Ti5Si3 (space group P63/mcm), Li on Ti's site, the lowest of the inequivalent sites | r²SCAN | local magnetic moment on Li 0.01 μ_B | defect relaxation volume -2.2 Å³ | closest Li-Ti contact 2.54 Å | closest Li-Si contact 2.61 Å